## Sc2Ge2O7 (Fd-3m), (110) surface, against: GaAs
HSE06, as a correction to r²SCAN results
ionisation energy calculated with HSE06: 7.92 eV
HSE06 electron affinity: 2.32 eV

## (0001)-oriented Cu₂Te surface (P3̄m1, #164)
r²SCAN results
vacuum work function: 4.12 eV

## calcium ferrite-type CaAl2O4 (Pnma)
TASK results
theoretical direct–fundamental bandgap difference (TASK): 0.00 eV

## Ti₇MoN₈ (Immm, #71)
r²SCAN results
B0: 300 GPa

## Fe₄Pd₅B (P1, #1)
r²SCAN results
formation energy per atom: -0.04 eV/atom

## Cs₂Pt₂In (Ibam, #72)
r²SCAN+rVV10 results
volume per atom: 35.0 Å³ per atom

## RaPb₂TeSe₂ (Cmcm, #63)
r²SCAN+rVV10 results
calculated density: 7.63 g/cm3
energy relative to competing phases: 126 meV atom⁻¹
cohesive energy (E_coh): 3.64 eV/atom

## (110)-oriented HfSiO surface (Cmcm, #63)
RPBE results
nitrogen adsorption energy calculated with the RPBE functional: -0.54 eV

## Cs₂MgGeTe₄ (I4̄2m, #121)
HSE06+D3 results
net magnetization: 0.00 μB per atom

## AcMgNi4 (F-43m)
r²SCAN results
shear modulus G: 37 GPa
E: 101 GPa

## La₃Sb₂Se₃ (P4/nmm, #129)
r²SCAN results
calculated density: 6.49 g/cm3
cohesive energy (E_coh): 4.94 eV/atom
DOS(EF): 0.255 per eV per atom

## Ti₃CrC₄ (C2/m, #12)
r²SCAN results
remark: the magnetic order is undecided
maximum local magnetic moment: 1.72 Bohr magnetons
μ0M: 0.26 T
modulus of the electron spin polarization P(EF): 48 %
magnetic energy difference ΔE = E_other − EFM (lowest-energy other order): -2.4 meV per magnetic atom

## RbLiHfS₃ (Cmcm, #63)
r²SCAN results
optical dielectric constant calculated with r2SCAN: 5.29

## (100)-oriented KNa₃Ge₁₂P₁₂ surface (P4/m, #83)
r²SCAN+rVV10 results
remark: may be polar
surface energy per unit area: 0.49 J/m^2

## Nb₂PdSe₆ (Cc, #9)
r²SCAN+rVV10 results
net magnetization: 0.00 μB per atom

## RuIrSb₂Te₂ (P2₁, #4)
r²SCAN results
volume per atom: 22.3 Å³ per atom

## Te₂SO₇ (Pmn2₁, #31)
r²SCAN+D4 results
energy of exfoliation: 43.8 meV Å⁻²
exfoliation energy E_exf (dispersion term omitted): 29.5 meV Å⁻²

## (102)-oriented CuMgHgAlTe₄ surface (I4̄, #82)
r²SCAN results
surface energy per unit area: 0.33 J/m^2

## CsY30N30 (C2/m)
r²SCAN+rVV10 results
calculated density: 5.80 g/cm3
energy relative to competing phases: 69 meV atom⁻¹
cohesive energy (E_coh): 6.44 eV/atom
DOS(EF): 0.08 per eV per atom

## CsBe₆Si₉P₁₅ (Cmcm, #63)
HSE results
theoretical Eg: 1.64 eV

## LiHf2S4 (Fd-3m)
r²SCAN+rVV10 results
volume per atom: 20.4 Å³ per atom

## MoTeSe (P63mc)
r²SCAN+rVV10 results
calculated density: 7.29 g/cm3
energy relative to competing phases: 24 meV atom⁻¹
cohesive energy (E_coh): 4.24 eV/atom

## KBa₇Fe₄S₁₆ (Pm, #6)
r²SCAN+rVV10 results
formation energy per atom: -1.52 eV/atom

## alpha-Pb3V2O8 (C2), (001) surface
r²SCAN results
ionization potential (IP): 5.86 eV

## CoNi₂ (Immm, #71)
r²SCAN results
formation energy per atom: -0.01 eV/atom

## Al₄Mo₅ReN₁₂ (Amm2, #38)
r²SCAN results
shear modulus G: 197 GPa
E: 480 GPa

## (010)-oriented K₃Bi₂V₃O₁₂ surface (C2/c, #15)
r²SCAN results
surface energy per unit area: 0.39 J/m^2

## (201)-oriented BaSe₂ surface (Pa3̄, #205)
r²SCAN+rVV10 results
surface energy per unit area: 0.43 J/m^2

## Ti3AgAu2Al3 (Cmcm), (100) surface
r²SCAN results
surface energy per unit area: 1.37 J/m^2

## HoIr2P2 (I4/mmm)
r²SCAN results
calculated density: 13.18 g/cm3
energy relative to competing phases: 150 meV atom⁻¹
DOS(EF): 0.35 per eV per atom

## K2Ba2(O2)3 (I213)
r²SCAN results
calculated density: 4.42 g/cm3
energy relative to competing phases: 53 meV atom⁻¹
cohesive energy (E_coh): 3.95 eV/atom

## (001)-oriented YGeTe surface (P4/nmm, #129)
optB86b-vdW results
surface energy per unit area: 0.49 J/m^2